YCu<sub>2</sub>Al<sub>3</sub> [#191] (shear strain of +1.5% between the [0001] and [11-20] directions) was studied in GGA-PBEsol, where its theoretical bandgap equals 0.00 eV.